Calculations on wurtzite AlN co-doped with Ca (16.7% of cation sites) and Ti (16.7% of cation sites) ((0001) film, biaxial strain ε = -3%, one quasi-random cation arrangement in an Al<sub>32</sub>Ca<sub>8</sub>Ti<sub>8</sub>N<sub>48</sub> cell) with DFT-r2SCAN (remark: the same calculation in r2SCAN+rVV10 missed its lab check) yield an optical permittivity perpendicular to c of 5.13 and an optical permittivity along c of 5.33.
With HSE06 ΔSCF on r²SCAN+rVV10 geometries, we obtain for a B atom (in BCl; bonded to Cl, and to 2 O of the surface) of reacted BCl3 (split into BCl (on O) and 2 × Cl (on Zn)) on hydroxylated wurtzite ZnO(0001), with 5.6 bridging OH per nm² (coverage 0.92 per nm²) (remark: its lab check passed, but had no case like this; the slab has an unscreened polarization field; the slab's own field lowers the top's lines by roughly 0.2 eV against the substrate's; other products may be lower) a core-level B 1s binding energy (from the vacuum level of the adsorbate-free surface, calibrated to one measured line) of 195.71 eV.
With r²SCAN on r²SCAN+rVV10 geometries, we obtain for reacted In(NMe2)3 (turned into C6H20InN3 (with H2 from the slab, on O)) on hydroxylated α-cristobalite SiO<sub>2</sub>(101) (single silanols, 4.9 OH/nm²) (at a coverage of 0.61/nm²) (remark: other products may be lower) a shift of the vacuum level by the adsorbate (relative to the adsorbate-free surface) of -1.56 eV.
With LAK on r²SCAN geometries, we obtain for an In atom (with a share of the trapped electrons; neighbours O at 2.15, 2.16, 2.23, 2.27 and 2.30 Å; nearest metal In at 2.96 Å; 4.3 Å from the defect) at interstitial H (charge -1; as a hydroxyl; nearest metals In at 2.7 Å, In at 2.8 Å, In at 2.8 Å, Ga at 2.9 Å and Zn at 3.3 Å) in amorphous phase of In-Ga-Zn-O with 3:1:2 cation stoichiometry (remark: such values missed their lab check, which had only other elements; a learned potential made the glass; it may ionize in a larger cell; metals trap two of the electrons, and in HSE06 such forms are almost never as stable as charge +1) a quadrupole coupling C_Q of ¹¹⁵In of 177 MHz and a field-gradient asymmetry η of 0.20.
Calculations on substitutional N on the O site in amorphous In-Zn-O (In:Zn = 1:1) (on a threefold O site with In neighbors at 2.08, 2.12 and 2.15 Å in the pristine host, Fermi energy at the conduction band edge, with respect to ½N<sub>2</sub> and ½O<sub>2</sub>) with DFT-r2SCAN (remark: a learned potential made the glass; not checked against measurements, and a related check on crystals missed; one site in one model; may include the glass's own relaxation; includes a lasting rearrangement of the glass; the holes would rather be in the valence band) yield a formation energy (charge +1) of 5.60 eV.
With r²SCAN-D4//PBE0-D3(BJ), we obtain for the gas-phase reaction CoCl2 + H2 → CoHCl + HCl (remark: not checked against measurements; the saddle lies below the separated products; oxidative addition wasn't searched) an activation enthalpy at 298 K (one step, from separated reactants) of 132.3 kJ/mol.
Calculations on gaseous NbMe (name: methylniobium) with PBE0-D3(BJ)//ωB97X-D3(BJ) (remark: the triplet is spin-contaminated, so the true gap may differ much) yield an electronic energy of the triplet relative to the quintet of 0.60 eV.
With B3LYP-D4/C-PCM, we obtain for the fourth transition state in the aqueous oxidation of the Ge-Si bond of Ge(OH)3-SiH3 (a cluster model of SiGe) by peracetic acid (3 further explicit waters, etchant at 1 mol/L, multistep oxidation; at this point: Ge-O forms, O-O breaks and H transfer) a Ge-Si distance (bond to the leaving group) of 3.183 Å, a magnitude of the imaginary frequency of 385 cm-1, a Ge-O distance (forming bond) of 2.430 Å and an angle between the forming bond and the bond to the leaving group of 33 degrees.
Calculations on the gas-phase dissociation PdCp(NH2) → PdCp + NH2 with ωB97M-V//ωB97X-D3(BJ) (remark: not checked against measurements; a structure keeps a stray imaginary mode) yield a bond dissociation energy at 0 K of 2.07 eV.
With r²SCAN+rVV10, we obtain for polar orthorhombic (Pca21) ZrO<sub>2</sub> with Lu on 6.25% of the cation sites and compensating vacancies on 1.56% of the O sites ((001) film, biaxial strain ε = 0%, one quasi-random cation arrangement in a Zr<sub>30</sub>Lu<sub>2</sub>O<sub>63</sub> cell) an effective coordination number of Lu of 6.3, a mean bond length of Lu of 2.219 Å, an effective coordination number of Zr of 6.7, a mean bond length of Zr of 2.144 Å, an effective coordination number of O of 3.4 and a mean bond length of O of 2.146 Å.
With HSE06 on r²SCAN+rVV10 geometries, we obtain for rock salt GaN with Zn on 4.17% of the cation sites and Si on 4.17% of the cation sites (stress-free, one quasi-random Ga44Zn2Si2N48 cell) (remark: not checked against measurements) a highest filled level relative to the wurtzite phase's (aligned at the anions) of 0.19 eV and a lowest empty level relative to the wurtzite phase's (aligned at the anions) of -1.21 eV.
With binary-encounter-Bethe (BEB) theory on Hartree-Fock orbitals with an ωB97M-V threshold, we obtain for gaseous SiHI (name: iodosilylene) (remark: not checked against measurements) a total electron-impact ionization cross section at 70 eV of 9.35 Å², a total electron-impact ionization cross section at 100 eV of 8.44 Å², a total electron-impact ionization cross section at 200 eV of 6.01 Å², a total electron-impact ionization cross section at 500 eV of 3.25 Å² and a total electron-impact ionization cross section at 1000 eV of 1.90 Å².
With r²SCAN+rVV10, we obtain for ZrO<sub>2</sub>:(La,Nb) in the polar Pca2₁ phase, on 6.25% and 6.25% of cation sites respectively ((001) film, biaxial strain ε = -2%, one quasi-random cation arrangement in a Zr<sub>28</sub>La<sub>2</sub>Nb<sub>2</sub>O<sub>64</sub> cell) (remark: not checked against measurements) a mean static permittivity (at fixed strain) of 26.3, a static permittivity normal to the film (at fixed strain) of 30.0, a mean optical permittivity of 5.14, a static permittivity along the long axis a (at fixed strain) of 21.8, a static permittivity along b (at fixed strain) of 27.0 and a static permittivity along the polar axis c (at fixed strain) of 30.0.
With rev-vdW-DF2, we obtain for SiClF(ads) → SiCl(ads) + F(ads) on Si-terminated tetragonal MoSi<sub>2</sub>(112) (remark: not checked against measurements; the surface itself rearranges) a reaction energy (each species adsorbed separately) of -0.22 eV.
Calculations on the reaction O-H* + Ru(acac)3 → O-Ru(acac)2* + Hacac (Ru(acac)3 = tris(acetylacetonato)ruthenium) on β-Si<sub>3</sub>N<sub>4</sub>(0001) surface terminated with 6.0 OH nm⁻² and 6.0 NH nm⁻² (1.50 nm² periodic slab model) with HSE06-D3(BJ)//r²SCAN+rVV10 (remark: not checked against measurements; the slab has a lower form) yield a reaction energy (from the separated reactants to the adsorbed products) of -0.88 eV, a reaction energy (from the separated reactants to the separated products) of 0.36 eV and a desorption energy of the gaseous product of 1.24 eV.
With LAK, we obtain for B19 MoIr in Pmma (remark: not checked against measurements) a product ρλ of resistivity and mean free path (constant mean free path, along a) of 6.47 ×10⁻¹⁶ Ω m², a product ρλ of resistivity and mean free path (constant mean free path, along b) of 6.25 ×10⁻¹⁶ Ω m², a product ρλ of resistivity and mean free path (constant mean free path, along c) of 8.45 ×10⁻¹⁶ Ω m² and a product ρλ of resistivity and mean free path (constant mean free path, averaged over directions) of 6.93 ×10⁻¹⁶ Ω m².